HSE06 run on VCu3Ru5 (Imm2) (remark: doubtful: it includes the strain energy of another functional's geometry) finished: ΔE_mix vs. I4/mmm VRu8 and I4/mmm VCu8 = 50.78 meV/atom